TASK run on Cs2PtAs2 [Cmcm, No. 63] (remark: doubtful) finished: directionally averaged hole effective mass (harmonic mean) = 1.162 m₀
SOGGA run on Cr2MoCo5 [Cmmm, No. 65] finished: atomic volume = 10.8 A^3/atom
PBEsol run on CaPbSn2O6 [P4/mmm] finished: atomic volume = 13.2 A^3/atom
MS-PBEl run on Au4Ga3Bi3 [P3m1, No. 156], (0001) in-plane biaxial strain of +0.5% finished: DOS near EF (about ±0.2 eV) = 0.391 states/eV per atom
r2SCAN run on MnCoGe [P6_3/mmc, No. 194], uniaxial strain ∥ [11-20]: -2.25% (remark: doubtful) finished: atomic volume = 12.6 A^3/atom
TASK run on Cd2GeTe4 [I-42m, No. 121] (remark: doubtful) finished: average electron effective mass = 0.88 m₀
rev-vdW-DF2 run on Mg2Ge2Se3Te3 [Cm, No. 8], (001) in-plane biaxial strain of -1% finished: DOS near EF (about ±0.2 eV) = 0.168 states/eV per atom, strain-induced change in total energy = 0.957 meV atom⁻¹, mean in-plane normal stress in the tension-positive convention = -0.544 GPa
WC run on CsKCa2Bi2 [P4mm, No. 99] (remark: doubtful) finished: directionally averaged hole effective mass (harmonic mean) = 2.686 m₀
PBEsol run on Ni2Cu3 [P-3m1, No. 164] finished: DOS near EF (about ±0.2 eV) = 1.215 states/eV per atom
r2SCAN run on GdSiO [R-3m, No. 166] finished: net spin moment = 2.33 Bohr magnetons per atom
r2SCAN run on NaLiRaSnS4 [I-4, No. 82] finished: median optical excitation energy = 6.614 eV
HSE06 run on Ga2Al4P3Sb3 [P-4m2, No. 115], P-4m2 configuration, 44% heteroatomic pairs finished: computed energy gap = 1.14 eV
r2SCAN run on Ba3FeRuO8 [R3m, No. 160] finished: a-axis length = 5.730 angstrom, c-axis length = 21.94 angstrom, ρ_calc = 5.566 g/cc, mean nearest-neighbor separation = 1.973 angstrom
PBEsol run on MnIrCoSn [F-43m] finished: net spin moment = 1.25 Bohr magnetons per atom
r2SCAN run on TiAl7 [Fm-3m], +2% biaxial strain in the (001) plane, other dimensions held finished: DOS near EF (about ±0.2 eV) = 0.621 states/eV per atom, strain-induced change in total energy = 8.677 meV atom⁻¹, mean in-plane normal stress in the tension-positive convention = 4.208 GPa
vdW-DF-cx run on TiVPtS6 [Cm], on the lattice of TiVPtSe6 finished: net spin moment = 0.11 Bohr magnetons per atom
MACE-MPA-0 (machine-learned potential) run on CsRbAgBi [P21/m] (remark: without LO-TO splitting) finished: ω_max(Γ) = 158 1/cm
PET-OMat-S (machine-learned potential) run on stannite Cu2CdSiTe4, (110) in-plane biaxial strain of -2.4% finished: strain-induced change in total energy = 8.621 meV atom⁻¹, mean in-plane normal stress in the tension-positive convention = -2.053 GPa
MACE-MPA-0 (machine-learned potential) run on Pt6CuSb [P4/mmm, No. 123], P4/mmm configuration, 67% heteroatomic pairs finished: total-energy difference E − E(ordered Fm-3m) = -9.698 meV atom⁻¹
LAK run on BiSeI [P21/m], +1% biaxial strain in the (100) plane, other dimensions held finished: directionally averaged hole effective mass (harmonic mean) = 2.361 m₀
r2SCAN run on Ti3SiB [Cmcm, No. 63], pressure: 4 GPa finished: a-axis length = 3.336 angstrom, b lattice parameter = 9.899 angstrom, c-axis length = 8.366 angstrom, ρ_calc = 4.388 g/cc, mean nearest-neighbor separation = 2.260 angstrom, min. B–1NN distance = 2.161 angstrom
PBEsol run on WReS4, sheet finished: work function φ = 4.35 eV
LDA run on Hf3TiSe5Te3 [P3m1, No. 156], uniaxial strain ∥ [1-100]: +2.4% finished: DOS near EF (about ±0.4 eV) = 0.310 states/eV per atom
r2SCAN run on Sr2Sc2O5 [P4/mmm, No. 123], uniaxial strain ∥ [100]: -2% finished: computed energy gap = 2.47 eV